First-principles data

Within r2SCAN+SOC, orthorhombic TiMo (010) (space group Cmmm, no. 65) (11.7 Å film) is found to have a mean density of states in a window of roughly ±0.2 eV centred on E_F of 1.109 states/eV per atom.
A two-dimensional crystal of monoclinic Fe2SSe (space group P21/m, no. 11) (3 layers) was studied in r2SCAN+rVV10 (remark: doubtful), where its mean density of states in a window of roughly ±0.2 eV centred on E_F equals 0.579 states/eV per atom.
A two-dimensional crystal of 1T-titanium(IV) selenide (3 layers) was studied in DFT (LDA), where its mean density of states in a window of roughly ±0.2 eV centred on E_F equals 0.320 states/eV per atom.
Within DFT-PBEsol, CsCl-type nickel monoaluminide is found to have a mean density of states in a window of roughly ±0.2 eV centred on E_F of 0.427 states/eV per atom and a ⟨v_F⟩ of 6.888 10⁵ m/s.
cubic LaIn3 (111) (space group Pm-3m, no. 221) (13.9 Å film) was studied in DFT-PBE, where its mean density of states in a window of roughly ±0.2 eV centred on E_F equals 0.575 states/eV per atom.
PdAl2 (space group Fm-3m) was studied in LDA (VWN), where its mean density of states in a window of roughly ±0.2 eV centred on E_F equals 0.391 states/eV per atom and its ⟨v_F⟩ equals 10.48 10⁵ m/s.
The (001) surface of Au (space group Fm-3m) (10.2 Å film) was studied in revPBE, where its mean density of states in a window of roughly ±0.2 eV centred on E_F equals 0.260 states/eV per atom.
Within DFT-PBEsol, hexagonal HfMnGe (space group P-62m, no. 189) is found to have a mean density of states in a window of roughly ±0.2 eV centred on E_F of 0.865 states/eV per atom, a spin polarisation of the electronic states near the Fermi level of -16.37 % and a largest atomic spin magnetic moment of 2.226 μB.